Computed values

With PBE+D3(BJ), we obtain for InGaNAs (R3m) an E_f of -0.09 eV per atom.
Calculations on pyrite-type MgF2 with DFT (r2SCAN) (remark: doubtful: it includes the strain energy of another functional's geometry) yield an E_f of -3.76 eV per atom. In the lab, MgF2 (P42/mnm) shows a formation enthalpy of -1124.2 kJ/mol, or -3.8839 eV/atom (298 K).
Calculations on AlGa3Bi4 (P-43m) with PET-MAD-S 1.6 (machine-learned potential) yield an E_f of -0.02 eV per atom.
With PET-OMat-S (machine-learned potential), we obtain for YCrGe3 (P63/mmc) an E_f of -0.34 eV per atom.
With DFT-PBEsol, we obtain for orthorhombic NiCo2FeB4 (Amm2) an E_f of -0.42 eV per atom.
Calculations on orthorhombic CuY2CsS4 (Cmcm) with r2SCAN+rVV10 yield an E_f of -2.00 eV per atom.
With DFT-PBE, we obtain for cubic AlLaO3 (Pm-3m) an E_f of -3.31 eV per atom. In the lab, AlLaO3 (perovskite, R-3c) shows a formation enthalpy of -1801.6 kJ/mol (298 K).
With SevenNet-l3i5 (machine-learned potential), we obtain for rhombohedral NbTaAg2O6 (R3) an E_f of -1.87 eV per atom.
With SevenNet-l3i5 (machine-learned potential), we obtain for TaPO (C2/m) an E_f of -1.33 eV per atom.
With DFT (r2SCAN), we obtain for orthorhombic WV2TaO8 (Cmm2) (remark: not the ground state; doubtful) an E_f of -2.68 eV per atom.
With DFT (LDA), we obtain for Mo2SSe3 (P-3m1) (P-3m1 order with 5% unlike pairs) (remark: doubtful: it includes the strain energy of another functional's geometry) an E_f of -0.78 eV per atom.
With rev-vdW-DF2, we obtain for orthorhombic Pb2Li7 (Cmmm) an E_f of -0.30 eV per atom.